Simulation summary

[PBEsol] atomic silicon adsorbed on the Si-terminated (001) surface of MoSi2 in the C11b structure, unreconstructed surface, lowest-energy termination (remark: the same calculation in r2SCAN missed its lab check on pure metals' adatoms; this ideal face wouldn't be stable in equilibrium): diffusion barrier Em = 0.81 eV